crystal  space group  system  method  remark  result
I4/m Hf5Te4(110) on I-42d SiO2(100)  -  -  r2SCAN+rVV10  -  interfacial dipole shift -1.64 eV
tetragonal CuAlBr4  P-42c  hole transport  HSE06+SOC  -  (PF/τ)_max (300 K) 9.7 ×10¹⁰ W/(m K² s); (PF/τ)_max (600 K) 16 ×10¹⁰ W/(m K² s); (PF/τ)_max (900 K) 16 ×10¹⁰ W/(m K² s)
triclinic Fe3(AsO4)2(O2)4  P-1  -  r2SCAN+U  -  2p-projected electron count per O site in the occupied bands 4.5; centre of gravity of the occupied O 2p states with respect to the top of the valence band -4.13 eV
rhombohedral ordered KHg0.5Cd0.5Br3  R3  -  r2SCAN+rVV10  -  mercury electric field gradient (V_zz) 3.43 ×10²¹ V/m²; EFG asymmetry (Hg) 0.00; absolute value of the nuclear quadrupole coupling constant of mercury 32.1 MHz; highest Hg NQR frequency 16.0 MHz
V2FeNiIr2Al2  P-4m2  -  r2SCAN+SOC  -  local orbital moment on Fe for spin quantisation along the c axis 0.027 μB; local orbital moment on Ni for spin quantisation along the c axis 0.021 μB; orbital moment per Fe atom (M ∥ a) 0.025 μB; orbital moment per Ni atom (M ∥ a) 0.020 μB
Ta3AlC2 MAX phase  -  hole transport  r2SCAN+SOC  The undoped crystal's own electrons and holes change the coefficient by 10 μV/K or more up to 10²⁰ per cm³ at 300 K, up to 10²¹ at 600 K and up to 10²¹ at 900 K, and the second set's often at heavier doping and lower temperature too. Those values, of which some even have their sign reversed, hang on the overlap, and on giving electrons and holes the same relaxation time. r2SCAN can close a real gap. HSE06 gives these bands no gap  thermopower S with 1e+20 carriers/cm³ at 900 K -3 uV/K
cubic GeTe(110)/orthorhombic CaZrO3(001)  -  -  r2SCAN+rVV10 with HSE06 band edges  this method missed its lab check  barrier height for electrons going from CaZrO3 to GeTe -1.41 eV
orthorhombic Ce3Sn7  Cmmm  119Sn Mössbauer spectrum  r2SCAN  -  average isomer shift relative to CaSnO3 or SnO2 2.31 mm/s